Simulation summary

1. CaGa2As2O7 (space group R32): r²SCAN Pugh's ratio B/G 2.90, longitudinal sound velocity 5.06 km/s, shear-wave speed c<sub>s</sub> 2.46 km/s, Debye velocity 2.76 km/s, Debye characteristic temperature 332 K, lower limit of lattice thermal conductivity 0.91 W m-1 K-1